r²SCAN+U predicts that tetragonal SrFeCmO4 (I4mm, no. 107) has a mh* (ab plane) of 0.64 m_e.
r²SCAN+rVV10 predicts that orthorhombic C5H2AgN5 (Pna21, no. 33) has a hole effective mass along the c axis of 4.0 m_e and an a-axis hole mass mh,a of 4.3 m_e.
DFT (r2SCAN) predicts that hexagonal AgGdCaF6 (P-6, no. 174) has an electron effective mass mn* (density of states) of 0.71 m_e, an effective DOS Nc (T = 300 K) of 1.5e+19 cm⁻³, a separation between the lowest conduction band and the next one of the same spin of 0.49 eV, a valence-band hole effective mass of 19 m_e, a hole density-of-states effective mass of 18 m_e and a valence band effective density of states Nv at 300 K of 2e+21 cm⁻³.
DFT (r2SCAN) gives YMgInSn (Pmmm) a reflectance at 450 nm of 63 %, a reflectance at 550 nm of 63 %, a reflectance at 633 nm of 65 % and a reflectance at 650 nm of 66 %.
r²SCAN+rVV10 shifted to the HSE06 gap predicts that C10H7Br2NO3S (P-1) has a RI (long-wavelength limit) of 1.84, an electronic part of the relative permittivity (εel) of 3.38, a n at 589 nm of 1.90, a Δn (long-wavelength limit) of 0.439, a 589 nm birefringence of 0.494 and an Abbe number of 16.
DFT (r2SCAN) predicts that hexagonal ZnCu3Sc2 (P63/mmc, no. 194) (remark: metallic, and in good metals electrons carry most of the heat) has a B/G ratio of 2.28, a longitudinal speed of sound of 5.26 km s⁻¹, a transverse sound velocity of 2.77 km s⁻¹, an average elastic wave velocity vm of 3.09 km s⁻¹, a characteristic Debye temperature Θ of 372 K and a minimal lattice thermal conductivity (k_min) of 0.98 W/(m·K).
DFT (r2SCAN) predicts that NdPtAl (Pnma) has an unscreened Drude plasma frequency ħω_p of 3.25 eV, a lowest principal unscreened plasma frequency of 2.60 eV, a ħω of the lowest plasmon of 14.31 eV, a LSPR quality factor −ε′/ε″ (λ = 633 nm) of 0.15, a fraction of incident sunlight absorbed by an opaque specimen of 40 % and a T_vis of a 10 nm film of 28 %.
r²SCAN+rVV10 predicts that cubic MnY2Te4 (Fd-3m, no. 227) has an elastic modulus c11 of 60.8 GPa, an elastic modulus c12 of 39.4 GPa and an elastic modulus c44 of 18.8 GPa.
r²SCAN+rVV10 gives triclinic GaC5NH5I3 (P-1, no. 2) a number of 4p electrons per gallium atom in filled states of 1.6, a gallium 4p band centre (filled states only, valence band top at zero) of -4.78 eV, a number of 2p electrons per carbon atom in filled states of 2.8, a carbon 2p band centre (filled states only, valence band top at zero) of -5.26 eV, a number of 5p electrons per iodine atom in filled states of 5.3 and an iodine 5p band centre (filled states only, valence band top at zero) of -1.04 eV.
DFT (r2SCAN) predicts that orthorhombic Al2Mg5Sr (Immm, no. 71) has an E_f of -0.08 eV atom⁻¹.
DFT (r2SCAN) gives triclinic AuTl3O6 (P-1, no. 2) an abs. cross section per particle volume (small sphere in water, 400–700 nm) of 7.7 μm²/μm³ and an abs. cross section per particle volume (small sphere in water, 700–1350 nm) of 1.4 μm²/μm³.
DFT (r2SCAN) gives B2 AlPd a colour parameter L* of 78, an a* coordinate in CIELAB color space of 32, a b* value of 34 and a colour coordinate C* (CIELAB) of 47.
r²SCAN+rVV10 gives rhombohedral SnTl6Br8 (R-3, no. 148) an average Bader charge of Tl of 0.68 e, an average Bader charge of Sn of 1.17 e and an average Bader charge of Br of -0.66 e.
DFT (r2SCAN) predicts that orthorhombic GaCr2V (Ama2, no. 40) has an average Bader charge of V of 0.56 e, an average Bader charge of Cr of 0.17 e and an average Bader charge of Ga of -0.91 e.
DFT (r2SCAN) gives triclinic Zr2AgNaF11 (P-1, no. 2) a shear modulus μ of 17.7 GPa, an E-modulus of 44.6 GPa, a transverse contraction ratio of 0.26, a mass per unit volume of 3.87 g/cm³, a bulk modulus B of 25.2 GPa and an A^U of 9.3.
DFT (r2SCAN) gives hexagonal Hf2GeSb (P63/mmc, no. 194) an elastic modulus c11 of 169 GPa, an elastic modulus c12 of 71.6 GPa, an elastic modulus c13 of 92.0 GPa, an elastic modulus c33 of 188 GPa and an elastic modulus c44 of 108 GPa.